thiourea (CH4N2S) phase VI [Pnma], at 6 GPa by r2SCAN+D3(BJ) => mean electron effective mass 1.61 electron masses
NiTa2Cl12 [P-1, triclinic] by rVV10 (remark: doubtful) => mean electron effective mass 4.23 electron masses
Li2Ta2SeTe3 [P3m1, trigonal], under 1 GPa pressure by WC => mean electron effective mass 0.42 electron masses
CsGaTe2 [Ama2], +0.75% shear strain between [100] and [001] by HLE17 => mean electron effective mass 1.15 electron masses
LiC2Se2 [C2/m, monoclinic] by HSE06 => mean electron effective mass 0.59 electron masses
CsNa2BiSe4 [I-42m, tetragonal] by vdW-DF-cx => mean electron effective mass 0.63 electron masses
InGa3Al4Sb8 [R3m] by r2SCAN => mean electron effective mass 0.06 electron masses
Be2SnGePAs3 [P1, triclinic] by PBEsol => mean electron effective mass 0.31 electron masses
TiSi2O6 [C2, monoclinic], uniaxial strain ε = +3.6% along [010] by LDA (remark: doubtful) => mean electron effective mass 5.13 electron masses
C7H6BrN3O4S2 [P1, triclinic] by rVV10 (remark: doubtful: the cell isn't fully relaxed) => mean electron effective mass 3.87 electron masses
InSbSe3 [Cmc21, orthorhombic] by r2SCAN+D3(BJ) => mean electron effective mass 0.27 electron masses
HfGeN2O [Cc, monoclinic], biaxial ε∥ = -1%, (001) plane by TASK (remark: doubtful) => mean electron effective mass 1.84 electron masses
InBNP [C2/m] by rev-vdW-DF2 => mean electron effective mass 0.45 electron masses
MgSnSeTe [P63mc, hexagonal] by HLE17 => mean electron effective mass 0.43 electron masses
C6H22Br4N2Sn [P-1, triclinic], under 3 GPa pressure by r2SCAN+D3(BJ) => mean electron effective mass 1.08 electron masses
C4H5BrAtN3 [P-1] by r2SCAN+D3(BJ) (remark: doubtful) => mean electron effective mass 4.80 electron masses